Computed values

crystal  space group  theory  mass per unit volume [g/cm³]  energy above the convex hull of competing phases [meV atom⁻¹]  cohesive energy of the solid [eV atom⁻¹]  N(EF) [per eV per atom]
Pd5Te4  C2  r²SCAN+rVV10  8.43  66  3.90  0.43